When pyrochlore lutetium titanate (under biaxial strain of -0.5% in the (001) plane) is calculated with r2SCAN meta-GGA (remark: without LO-TO splitting), the highest optical phonon frequency at Γ is 810 cm⁻¹. When orthorhombic TiPSe (Immm) is calculated with PBEsol+DMFT, the largest paramagnetic-state d-shell local moment at long times is 0.061 μ_B, the maximum equal-time d-shell moment is 1.564 μ_B and the mass enhancement m*/m is 1.068. When Zn5S3Te2 (Imm2) is calculated with BEEF-vdW, the volume is 24.0 A^3/atom. We ran r2SCAN meta-GGA on cubic Na$_{3}$PTe$_{4}$ (I-43m) and found that its lattice constant a is 7.884 Å, its ρ is 4.136 g/cm3 and its average nearest-neighbor distance is 2.758 Å. When rhombohedral manganese molybdenum fluoride MnMoF$_{6}$ (R-3) is calculated with HSE06 hybrid DFT, the net magnetization is 0.88 μB per atom. We ran HSE06 hybrid DFT on tetragonal intermetallic TiIrGa$_{5}$ (P4/mmm) and found that its heat of formation is -0.45 eV/atom. When CrCuTe4 (P2/m) (+3% biaxial strain in the (100) plane) is calculated with r2SCAN meta-GGA, the min. optical phonon freq. at Γ (imag. as negative) is 49.77 cm⁻¹. We ran HSE06 hybrid DFT on cubic mercury lead sulfide HgPb$_{3}$S$_{4}$ (P-43m) and found that its volume is 33.3 A^3/atom.